Computed values

Al2Ru (space group Fddd) by rev-vdW-DF2 => energy change on transforming this structure into a I4/mmm polymorph 0.033 eV/atom